{"formula": "hcp lanthanum metal", "sg": "P6_3/mmc, hexagonal", "xc": "DFT-PBE", "electronic density of states near the Fermi level (within about 0.2 eV) [states/eV per atom]": 2.026, "avg. Fermi velocity vF [10⁵ m/s]": 3.282}
{"formula": "W7Mo", "sg": "C2/m, monoclinic", "xc": "r2SCAN+rVV10", "electronic density of states near the Fermi level (within about 0.2 eV) [states/eV per atom]": 0.427}
{"formula": "alpha-MoSi2", "sg": "I4/mmm", "case": "+2.4% uniaxial strain along [001]", "xc": "DFT-PBE", "electronic density of states near the Fermi level (within about 0.2 eV) [states/eV per atom]": 0.108, "strain energy [meV atom⁻¹]": 10.24, "σ_uniaxial (tensile > 0) [GPa]": 9.946}
{"formula": "Ti4VN5", "sg": "R-3m, rhombohedral", "xc": "DFT (LDA)", "electronic density of states near the Fermi level (within about 0.2 eV) [states/eV per atom]": 0.464}